1. orthorhombic Rh<sub>6</sub>Mg<sub>5</sub>Ge (Immm): r²SCAN volume per atom 14 A^3/atom
2. monoclinic Al<sub>3</sub>Fe<sub>7</sub> (C2/m): r2SCAN+rVV10 volume per atom 12 A^3/atom